Simulation summary

According to PBEsol, polar orthorhombic Hf0.5Zr0.5O2 whose cation sites are 3.12% Y and 3.12% Gd, with 1.56% of the O sites vacant to compensate (stress-free, single Hf15Zr15YGdO63 special quasirandom structure, collective polarization reversal through the Pbcm intermediate with oxygen crossing the cation planes) (remark: the same calculation in r2SCAN+rVV10 missed its lab check; real films switch at far lower fields) has an intrinsic coercive field from max. dE/dP along the path, forward switching of 17.4 MV/cm and a backward-switching intrinsic Ec, from the steepest gradient of the energy–polarization path of 16.6 MV/cm.
According to r2SCAN, a Zn atom (bonded to 5 O; 3.15 Å from the defect) at an O vacancy holding one H (charge -1; as H on metal; the missing O was bonded to 1 In, 1 Ga and 1 Zn; nearest metals Ga at 2.0 Å, In at 2.1 Å, Zn at 2.4 Å, In at 3.2 Å and Zn at 3.5 Å) in non-crystalline In–Ga–Zn oxide with [In]:[Ga]:[Zn] = 1:1:4 (remark: not checked against measurements; a learned potential made the glass; it may ionize in a larger cell; metals trap two of the electrons, and in HSE06 such forms are almost never as stable as charge +1; without the cell's charged background, about 0.2 eV higher per unit of positive charge; with the core hole its sign may differ) has an initial-state Zn 1s core-level binding energy shift relative to the Zn average in the defect-free film of -0.14 eV and a Zn 1s binding energy shift without final-state effects, relative to the same atom in the absence of the defect of -0.05 eV.
At the DD-PBE0 on HSE06 geometries level, In on Si's site next to interstitial Si in diamond cubic Si in Fd-3m (charge 0, spin 1/2, about Cs symmetry) (remark: probably depends on the cell's size) shows a total spin population on the In atoms of 0.03 electrons and a total spin population on the Si atoms of 0.97 electrons.
At the r²SCAN molecular dynamics level, one impact of a neutral 6.8 eV Xe atom on clean Pt(111) (45° off normal, 0 K slab, initial line of flight 0.97 and 1.34 Å from two outermost-layer Pt atoms) (remark: not checked against measurements; one trajectory, not a mean) shows a no. of slab bonds still broken at the end of 0.00.
At the PBEsol level, wz-AlN:Ca,Ti with 16.7% Ca and 16.7% Ti as percentages of all cation sites ((0001) monodomain film, in-plane biaxial strain 0%, a single quasi-random Al32Ca8Ti8N48 configuration) (remark: not checked against measurements) shows an elastic tensor component C11 of 272 GPa, an elastic tensor component C12 of 131 GPa, an elastic tensor component C13 of 113 GPa, an elastic tensor component C33 of 222 GPa and an elastic tensor component C44 of 79 GPa.
At the PBE0-D3(BJ)/SMD//B3LYP-D4 with 12 explicit outer waters level, [In(C2H3O2)(H2O)5]2+ = [In(C2H3O2)(OH)(H2O)4]+ + H+ (aqueous) (ligand, in any protonation state: acetate) (remark: the same calculation in ωB97M-V/SMD missed its lab check; the method's mean absolute error on like measurements is 2.2 log units) shows a pKa (25 °C) of 0.4.
At the r²SCAN+rVV10 level, layered hexagonal (held flat) GaN with Lu on 8.33% of the cation sites (clamped to the wurtzite phase's (0001) plane at -2% biaxial strain, one quasi-random Ga44Lu4N48 cell) shows an ECN of Ga of 3.1, a mean bond length at Ga sites of 1.841 Å, an ECN of Lu of 4.4, a mean bond length at Lu sites of 2.153 Å, an ECN of N of 3.0 and a mean bond length at N sites of 1.849 Å.
At the CCSD(T)//ωB97X-D3(BJ) level, the gas-phase dissociative ionization e⁻ + TiF(OH) → Ti(OH)⁺ + F + 2 e⁻ (remark: not checked against measurements) shows a minimum energy thermochemically required for the reaction at 0 K of 13.26 eV.
At the non-spin-polarized r²SCAN+rVV10//rev-vdW-DF2 level, scission of surface-bound SiH(CH3)2 into surface-bound SiHCH3 and CH3 on Ru(0001) (remark: the same calculation in rev-vdW-DF2 missed its lab check; these minima needn't be the lowest) shows a forward energy barrier measured from the nearest reactant-side minimum along the reaction path of 0.347 eV and a reverse barrier height measured from the first local minimum past the saddle point of 0.443 eV.
At the RPBE-D3//r²SCAN+rVV10 level, aniline adsorbed on bare hexagonal La2O3(0001) (coverage 0.83 × 10¹⁴ cm⁻², molecular state) shows an adsorption energy E_ads (negative = exothermic) of -0.83 eV.
At the r2SCAN level, an extra Rh atom in amorphous W2C (relaxed from the largest voids, mean over sites) (remark: a learned potential made the glass) shows an atoms-in-molecules (AIM) charge on Rh in its relaxed site of -0.38 e, a V_Bader(Rh) at the energy minimum of 14.5 Å3, an on-site magnetic moment of rhodium in its relaxed configuration of 0.0 μ_B and a d_min(Rh–X) at rest, X = any neighbouring atom of 2.09 Å.
At the HSE06-D3(BJ)//r²SCAN+rVV10 level, the ligand transfer F* + Sn(acac)2 → acac* + SnF(acac), which hands acac to the added Al atom (originally bonded to 5 F) on α-AlF3(01-12) with a single AlF3 ad-unit (1.92 nm² surface cell) (remark: r2SCAN+rVV10 missed its lab check on barriers; a barrierless path may exist; a lower path may exist) shows a reaction barrier with respect to the adsorbed reactant of 0.18 eV, a transition-state energy vs. reactants at infinite separation of -0.47 eV and an ETS − E_products(ads) of 1.60 eV.
At the transition-state theory on ωB97M-V//r²SCAN+rVV10 level, a full inhibitor layer of trimethylamine (bound by NMe3 → NMe3*) on amorphous Al2O3 with 7.2 OH per 100 Å² of surface (in-plane cell area 1.11 nm², areal density of 0.9 molecules/nm²) (remark: r2SCAN+rVV10 missed its lab check on layers' densities and losses; another form might fill its gaps; one patch of a glass that a learned potential made; the slab has a lower form; this layer may not form) shows a log10 k_des (k_des in s⁻¹) for desorption of the intact molecule at 150 °C of 1.4, a log10 k_des (k_des in s⁻¹) for desorption of the intact molecule at 250 °C of 4.5, a log10 k_des (k_des in s⁻¹) for desorption of the intact molecule at 350 °C of 6.5 and a log10 k_des (k_des in s⁻¹) for desorption of the intact molecule at 450 °C of 8.0.
At the r2SCAN level, the B_i–Cl_Cu defect pair in Cu in No. 225 (3.97 Å pair in a 108-site cell, 1 host atom common to both first shells, B–Cu coordination number 6) (remark: not checked against measurements; the lone B has another site of nearly the same energy) shows a pair binding energy (positive when binding is favorable) of 0.018 eV.
At the LAK ΔSCF on r²SCAN geometries level, a Ga atom (with a share of the trapped electrons; neighbours O at 1.83, 1.93 and 2.08 Å; nearest metal In at 2.61 Å; 4.43 Å from the defect) at interstitial H (charge -1; as a hydroxyl; nearest metals Ga at 2.3 Å, In at 2.6 Å, In at 2.7 Å, Ga at 2.7 Å and In at 2.9 Å) in non-crystalline In–Ga–Zn oxide with [In]:[Ga]:[Zn] = 2:2:1 (remark: not checked against measurements; a learned potential made the glass; the structure isn't a minimum in HSE06; metals trap two of the electrons, and in HSE06 such forms are almost never as stable as charge +1; without the cell's charged background, about 0.2 eV higher per unit of positive charge) shows a Ga 2p core-level binding energy shift relative to the Ga average in the defect-free film of -0.45 eV.
At the r2SCAN level, a Mo interstitial in wurtzite BeO in No. 186 (remark: this charge state isn't settled) shows a QTAIM charge of the Mo atom with the defect in the -2 charge state of -1.36 e.
At the rev-vdW-DF2 level, B in place of one Ta atom 2.2 Å below the Ta(110) surface (remark: this method missed its lab check on pure metals; a host atom moved far off its site) shows an E_subst for B replacing Ta, with μ(B) = E(BH3, gas) − (3/2)E(H2, gas) and μ(Ta) = E(solid Ta) per atom of 0.07 eV and an energy of segregation from the corresponding site 4.6 Å deep to this site (negative if favorable) of -0.55 eV.
According to transition-state theory on r²SCAN+rVV10, the reaction Ge-H* + GeH4 → Ge-GeH3* + H2 on Si0.5Ge0.5(100)-(2×1) slab with one H adsorbed on each atom of the surface dimers (1.22 nm² supercell, gas pressure 10 Pa) (remark: this method missed its lab check on sticking probabilities; one random arrangement of the alloy) has a log10(r_net / s⁻¹) per site at 150 °C, competing reactions neglected of -20.1, a log10(r_net / s⁻¹) per site at 250 °C, competing reactions neglected of -15.8, a log10(r_net / s⁻¹) per site at 350 °C, competing reactions neglected of -12.9 and a log10(r_net / s⁻¹) per site at 450 °C, competing reactions neglected of -10.7.
At the r2SCAN level, an O atom (bonded to 3 Ga at 1.86 to 1.96 Å) in glassy Ga2O3 (defect-free, melt-quenched sample 2) (remark: such values missed their lab check; a learned potential made the glass) shows a C_Q(¹⁷O) of 5.19 MHz and an electric-field-gradient (EFG) asymmetry η of 0.64.
At the r²SCAN on r²SCAN+rVV10 geometries level, a surface W atom (bonded to 10 W, and to O of the adsorbate; 0.1 Å above the adsorbate-free surface's top heavy atom; one of 2 alike) beside intact adsorbed tricarbonyl(2,3-dimethylbutadiene)ruthenium on clean W(110) (at a coverage of 0.88/nm²) (remark: at best metastable, as a reacted form is lower) shows a Bader charge on W in the ground state of 0.21 e and a Bader atomic charge q(W) in the core-hole final state, hole charge counted of -0.34 e.
At the HSE06-D3//r²SCAN+rVV10 level, AlMe3 adsorbed on GaAs(110), with one OH on each top Ga and one H on each top As (coverage 0.74 × 10¹⁴ cm⁻², molecular state) (remark: not checked against measurements; counts from the monomer, though the vapour can be largely dimers; the surface is metastable, as it has a lower form; at best metastable, as a reacted form is lower in r2SCAN+rVV10) shows an adsorption energy E_ads (negative = exothermic) of -1.61 eV.
At the PBE0-D3(BJ)//ωB97X-D3(BJ) level, the gas-phase dissociative electron attachment e⁻ + AcOtBu → OtBu + CH3CO⁻ (parent molecule: tert-butyl acetate) (remark: not checked against measurements) shows a minimum energy thermochemically required for the reaction at 0 K of 3.82 eV.
At the CCSD(T)//ωB97X-D3(BJ) level, the reaction SnH(NH2)3(g) + e⁻ → SnH(NH2)2⁺(g) + NH2⁻(g) + e⁻ (remark: not checked against measurements) shows a minimum energy thermochemically required for the reaction at 0 K of 9.13 eV.
At the LAK on r²SCAN geometries level, an O atom (bonded to 2 In, 1 Ga and 1 Zn; 3.30 Å from the defect) at an O vacancy holding two H (charge +2; as one H on metal and a hydroxyl; the missing O was bonded to 4 In; nearest metals In at 2.1 Å, In at 2.3 Å, In at 2.6 Å, In at 2.6 Å and In at 3.3 Å) in non-crystalline In–Ga–Zn oxide with [In]:[Ga]:[Zn] = 4:2:3 (remark: such values missed their lab check; a learned potential made the glass) shows a C_Q(¹⁷O) of -3.36 MHz.